Calculations on W4Si3Ge in C2/m (on the lattice of Ti4Si3Ge) with HSE06 yield a calculated band gap of 0.00 eV. Calculations on Ra2LaOsO6 in Fm-3m with PBEsol (remark: not the ground state) yield a calculated band gap of 0.00 eV. Calculations on Pt4Si3Ge5 in P-43m with HSE06 yield a calculated band gap of 0.00 eV. Calculations on SrBa2B2O6 in R-3m with LDA yield a calculated band gap of 3.58 eV.